Calculated properties

Q: What does LAK on r2SCAN geometries give for a Zn atom (bonded to 4 O; 3.68 Å from the defect) at interstitial H (charge -1; as H on metal; nearest metals Zn at 1.7 Å, Zn at 1.7 Å, Zn at 2.6 Å, Zn at 2.8 Å and Zn at 3.3 Å) in amorphous InGaZnO4 (a-InGaZnO4) (remark: such values missed their lab check; a learned potential made the glass; usually not the lowest form at this charge; includes a lasting rearrangement of the glass)?
A: The nuclear quadrupole coupling constant C_Q of ⁶⁷Zn is -20.1 MHz.